{"compound": "SnO", "system": "2D sheet", "method": "LDA (VWN)", "effective mass of electrons [m_e]": 0.91}
{"compound": "GeSnO2", "space_group": "P4mm, No. 99", "method": "LDA", "effective mass of electrons [m_e]": 0.23}
{"compound": "Sr2BN2I", "space_group": "R-3m, No. 166", "method": "BLYP", "effective mass of electrons [m_e]": 0.38}
{"compound": "α-NaS", "system": "-3% strain applied along the [1-100] axis", "method": "PBE", "effective mass of electrons [m_e]": 0.38}
{"compound": "Al2S3", "space_group": "R-3c, No. 167", "method": "PBEsol", "effective mass of electrons [m_e]": 0.45}
{"compound": "ScInN2", "space_group": "C2/m", "system": "+1.6% uniaxial strain along [001]", "method": "PBE", "remark": "doubtful: the differences between the cells may be largely numerical noise or rounding", "effective mass of electrons [m_e]": 0.16}
{"compound": "Hf3SSe5", "space_group": "R3, No. 146", "system": "(0001)-plane biaxial strain: +1%", "method": "rev-vdW-DF2", "effective mass of electrons [m_e]": 0.49}
{"compound": "WMoSe2Te2", "space_group": "P3m1, No. 156", "system": "+0.75% strain applied along the [11-20] axis", "method": "LDA", "remark": "doubtful", "effective mass of electrons [m_e]": 0.57}